Simulation summary

1. sodium technetium iodide (Na2TcI6) in R-3, substitutional selenium on the iodine site (SeI), substituted fraction x = 1/24: r²SCAN+rVV10 substitutional energy 0.5 eV
2. PbTe3 in P4/nmm, Cl substituting for Te (next to 6 Te), 1 in 24: PET-MAD-S 1.6 (machine-learned potential) substitutional energy -0.8 eV
3. magnesium lead selenide (MgPb2Se3) in P-3m1, substitutional bromine on the selenium site (BrSe) (site 3 of 4), substituted fraction x = 1/18: AM05 (remark: doubtful: it includes the strain energy of another functional's geometry) substitutional energy 0.1 eV
4. ScRh6Ga5 in C2/m, Ge substituting for Ga (site 3 of 3), 1 in 15: r²SCAN+SOC (remark: doubtful: it includes the strain energy of another functional's geometry) substitutional energy 1.0 eV
5. BaGa3Al4 intermetallic in P4/mmm, substitutional lanthanum on the barium site (LaBa), substituted fraction x = 1/4: DFT (LDA) (remark: doubtful: it includes the strain energy of another functional's geometry) substitutional energy -0.1 eV
6. cobalt nickel silicide (CoNiSi) in Pnma, substitutional chromium on the silicon site (CrSi), substituted fraction x = 1/8: DFT (r2SCAN) (remark: doubtful: it includes the strain energy of another functional's geometry) substitutional energy 2.4 eV
7. Ag5Cu3 intermetallic in P4/mmm, substitutional lead on the silver site (PbAg) (site 2 of 3), substituted fraction x = 1/20: r²SCAN+SOC (remark: doubtful: it includes the strain energy of another functional's geometry) substitutional energy 0.5 eV
8. face-centered cubic elemental rhodium, scandium on a lattice site (ScRh), substituted fraction x = 1/27: DFT (r2SCAN) substitutional energy -2.2 eV
9. CsLi2Br3 in P-4m2, Te substituting for Br (4-fold site), 1 in 24: DFT (PBEsol) substitutional energy 3.4 eV
10. In3Al3P5As in P1, substitutional lead on the indium site (PbIn) (site 2 of 3), substituted fraction x = 1/6: PET-OMat-S (machine-learned potential) substitutional energy 1.3 eV
11. platinum bismuth telluride (Pt2Bi3Te) in P-3, substitutional selenium on the tellurium site (SeTe), substituted fraction x = 1/6: PET-MAD-S 1.6 (machine-learned potential) substitutional energy 0.1 eV
12. ZrNbZn6 intermetallic in P4/mmm, substitutional silver on the zinc site (AgZn) (next to 4 Nb and 8 Zn), substituted fraction x = 1/24: vdW-DF-cx (remark: doubtful: it includes the strain energy of another functional's geometry) substitutional energy 0.9 eV